NaIn3Se4 (space group I422) by r2SCAN → E_form -0.77 eV atom⁻¹
beryllium polyphosphate (space group I-42m, no. 121) by PBE → E_form -2.30 eV atom⁻¹